Task: estimate the r2SCAN+rVV10 result for the reaction S-S + CH3OH → S-OCH3 + H-S of one molecule with one S-S bond in glassy GeS<sub>2</sub> (one bond, 2.06 Å, low-TS site, attacked S: 1 S, 1 Ge, leaving S: 1 S, 1 Ge, at 93° to the bond) (remark: this method missed its lab check on reaction energies; a learned potential made the glass).
Answer: reaction energy ΔE referenced to the isolated molecule and the bare glass, negative if favorable 0.69 eV

Q: What does rev-vdW-DF2 give for the reaction CCCHCHCHCO* → CHCHCHCC* + CO* on Ir(100) (remark: not checked against measurements)?
A: The reaction energy for separately adsorbed reactants and products is -0.94 eV.

Q: What does RPBE//r2SCAN+rVV10 give for the etch step (*O)GeCl4 → the surface without it + GeCl4(g) (GeCl4 leaving; once the site has reacted with 4 HCl) on pristine (110) facet of rutile-phase GeO<sub>2</sub> (lateral cell size: 1.07 nm²) (remark: not checked against measurements; sensitive to the slab's thickness)?
A: The rxn energy (to sep. products) is -1.11 eV.

Task: estimate the optB88-vdW//rev-vdW-DF2 result for the reaction iPr-dad* → 2 CH3CH(CH3)NCH* on Al-terminated NiAl(100) (iPr-dad: 1,4-diisopropyl-1,4-diazabutadiene) (remark: not checked against measurements).
Answer: reaction energy for separately adsorbed reactants and products -0.98 eV

Q: What does r2SCAN+rVV10 give for the etch step (*Si)(*SiH)2SiH + H2O2(g) → (*SiH)2SiH(OH) + *Si(OH) (H2O2 breaking the Si-Si back bond) on Si(110), with one H on each top Si atom (1.25 nm² cell) (remark: not checked against measurements)?
A: The reaction energy ΔE<sub>r</sub> (product relative to isolated reactants) is -4.44 eV.

Task: estimate the rev-vdW-DF2 result for the surface dissociation step CHCNH<sub>2</sub>* + * → CHCNH* + H* on Co/Si-terminated CoSi<sub>2</sub>(110) (remark: not checked against measurements).
Answer: reaction energy for separately adsorbed reactants and products 0.45 eV

Q: What does optB88-vdW//rev-vdW-DF2 give for the reaction CHCHCHCHCHCCHCH* → CHCHCHCHCCHCH* + CH* on Al/Cu-terminated η2-CuAl(001) (axes b < c < a) (remark: not checked against measurements)?
A: The reaction energy for separately adsorbed reactants and products is 0.40 eV.

Q: What does RPBE//rev-vdW-DF2 give for the reaction Co(EtCp)2* → Co(cyclo[C(CHCH3)CHCHCHCH])(EtCp)* + H* on Co(0001) (remark: this method puts whole depositions too far uphill; an adsorbate's ring lies on the surface, and has nearly left its metal)?
A: The reaction energy for separately adsorbed reactants and products is 0.75 eV.

Task: estimate the optB88-vdW//rev-vdW-DF2 result for the reaction Rh(cyclo[CCH2CH2CHCHCH2CH2CH])(EtCp)* → Rh(EtCp)* + cyclo[CCH2CH2CHCHCH2CH2CH]* on Rh(100) (remark: this method puts whole depositions too far uphill; an adsorbate's ring lies on the surface, and has nearly left its metal).
Answer: reaction energy for separately adsorbed reactants and products -0.15 eV

Q: What does r2SCAN+rVV10//rev-vdW-DF2 give for loss of H from SiH<sub>2</sub>Cl<sub>2</sub>* giving SiHCl<sub>2</sub>* + H* on Si-terminated MnP-type RhSi(011), axes b < a < c, pre-dosed with 12.6 Si per nm² (periodic surface cell of 1.58 square nanometres) (remark: not checked against measurements; the search may have missed a lower arrangement of the layer)?
A: The reaction energy for separately adsorbed reactants and products is -0.95 eV.

Task: estimate the rev-vdW-DF2//r2SCAN+rVV10 result for the etch step *RuF3 + *F → RuF4(g) (the Ru is an adatom, and takes F from the terrace) on RuAl(110) with 9.0 F per nm² on its terrace (1.00 nm² cell) (remark: not checked against measurements; includes a rearrangement of the surface; its electronic state is in doubt; other bonds change too; r2SCAN+rVV10's magnetism here may be an artefact; the initial surface has a lower form).
Answer: reaction energy to the adsorbed products, before desorption 0.71 eV

Task: estimate the RPBE//r2SCAN+rVV10 result for the reaction O-H* + SiH2Cl2 → O-SiH2Cl* + HCl (first ligand exchange) on hydroxylated bixbyite In<sub>2</sub>O<sub>3</sub>(111), with 3.4 bridging OH per nm² (computational cell spanning 1.78 nm^2) (remark: not checked against measurements; other bonds change too).
Answer: ΔE<sub>rxn</sub> (separated reactants → separated products) 0.12 eV

Q: What does RPBE//r2SCAN+rVV10 give for the etch step (*Ge)GeH3 + *Ge-H → *Ge + *Ge + GeH4(g) (GeH4 leaving, with a neighbour's H; once the site has reacted with 2 H2) on Ge(111), with one H on each top Ge atom (1.25 nm² cell) (remark: r2SCAN+rVV10 missed its lab check on desorption; may include the relief of strain in an etched pit)?
A: The rxn energy (to sep. products) is -0.10 eV and the E<sub>des</sub> of the gaseous product is -0.15 eV.

Q: What does HSE06-D3(BJ)//r2SCAN+rVV10 give for the etch step SOCl2(g) → Cl (on 1 Ni) + SOCl (on 2 Ni and 1 O), with the surface's Ni-O parted (SOCl2 breaking its S-Cl bond) on clean NiO(100) slab (in-plane supercell area: 1.38 nm2) (remark: not checked against measurements; no Hubbard U)?
A: The ΔE from the separated reactants to the product is -1.47 eV.

Q: What does RPBE//rev-vdW-DF2 give for the reaction Si<sub>3</sub>H<sub>8</sub>* → SiH<sub>3</sub>SiHSiH<sub>3</sub>* + H* on Si-terminated tetragonal WSi<sub>2</sub>(112) precovered with 4.0 N(CH<sub>3</sub>)<sub>2</sub> per nm² (periodic surface cell of 1.24 square nanometres) (remark: not checked against measurements)?
A: The reaction energy for separately adsorbed reactants and products is 0.87 eV.

Q: What does r2SCAN+rVV10 give for the reaction Si-O + CH3OH → Si-OCH3 + H-O of one molecule with one Si-O bond in glassy Zn<sub>2</sub>SiO<sub>4</sub> (at a 1.66 Å scissile bond chosen as representative, where the attacked silicon has 4 O ligands and the leaving oxygen binds 2 Si and 1 Zn at 120° and 121° to the bond) (remark: this method missed its lab check on reaction energies; a learned potential made the glass; other bonds change too; the search is unsure in glasses with a metal; includes a lasting rearrangement of the glass)?
A: The reaction energy ΔE referenced to the isolated molecule and the bare glass, negative if favorable is 2.21 eV.

Task: estimate the r2SCAN+rVV10//rev-vdW-DF2 result for SiH<sub>3</sub>CH<sub>3</sub>* → SiH<sub>2</sub>CH<sub>3</sub>* + H* over Si-terminated TaSi<sub>2</sub>(10-12) in the presence of 7.9 CH<sub>3</sub> per nm² (periodic surface cell of 1.53 square nanometres) (remark: not checked against measurements; the surface itself rearranges; the layer rearranges into a lower form than its reference; an adsorbed state may be short-lived; the layer rearranges into a higher form than its reference, and a lower one may exist; the layer has a lower arrangement that the search missed).
Answer: reaction energy for separately adsorbed reactants and products -0.58 eV

Task: estimate the RPBE//r2SCAN+rVV10 result for the etch step PF3(g) → F (on 1 Si) + PF2 (on 1 N and 1 Si) (PF3 breaking its P-F bond) on unpassivated β-Si<sub>3</sub>N<sub>4</sub> (0001) surface (lateral cell size: 1.50 nm²) (remark: not checked against measurements; the surface is metastable, as it has a lower form).
Answer: reaction energy ΔE<sub>r</sub> (product relative to isolated reactants) -3.40 eV

Task: estimate the optB88-vdW//rev-vdW-DF2 result for the reaction Al(CH3)BrCl* → Al(CH3)Cl* + Br* on Al-terminated D023-ZrAl3(110) (remark: this method puts whole depositions too far uphill).
Answer: reaction energy for separately adsorbed reactants and products -0.03 eV

Q: What does rev-vdW-DF2 give for the reaction Hf(N(CH3)2)CpN* → HfCpN* + N(CH3)2* on Hf/N-terminated HfN(100) (remark: this method puts whole depositions too far uphill)?
A: The reaction energy for separately adsorbed reactants and products is 0.96 eV.

Q: What does PBE0-D3(BJ) on r2SCAN+rVV10 geometries give for the reaction Si-CH3 + HBr → Si-Br + CH4 of one molecule with one Si-CH3 bond in hydrogenated amorphous silicon-carbon alloy (a-SiC:H) with 42 at.% H (model composition Si<sub>40</sub>C<sub>44</sub>H<sub>60</sub>) (mean from a sample of 3 typical bonds) (remark: the same calculation in r2SCAN+rVV10 missed its lab check on reaction energies; the glass is a bond-switching model)?
A: The reaction energy E<sub>rxn</sub> (w.r.t. the isolated molecule and bare glass, by-product outgassed, negative if downhill) is -1.28 eV.

Task: estimate the rev-vdW-DF2 result for the reaction SiH2SiH2* → 2 SiH2* on Si/Ti-terminated Ti5Si3(0001) (remark: not checked against measurements; the program warned about an electronic state).
Answer: reaction energy for separately adsorbed reactants and products -0.59 eV

Task: estimate the optB88-vdW//rev-vdW-DF2 result for the Langmuir–Hinshelwood step MoI<sub>4</sub>* + Si* → MoI<sub>3</sub>* + SiI* on Si-precovered (17.7 Si per nm²), Si-terminated Mo<sub>3</sub>Si(110) (periodic surface cell of 1.35 square nanometres) (remark: this method puts whole depositions too far uphill; the surface itself rearranges; the search may have missed a lower arrangement of the layer).
Answer: reaction energy for separately adsorbed reactants and products -1.23 eV

Task: estimate the r2SCAN+rVV10//rev-vdW-DF2 result for the Langmuir–Hinshelwood step N<sub>2</sub>H<sub>4</sub>* + F* → NH<sub>2</sub>NH* + HF* on the (321) surface of Mo precovered with 10.8 F per nm² (periodic surface cell of 1.11 square nanometres) (remark: not checked against measurements; the layer rearranges into a higher form than its reference, and a lower one may exist).
Answer: reaction energy for separately adsorbed reactants and products 0.52 eV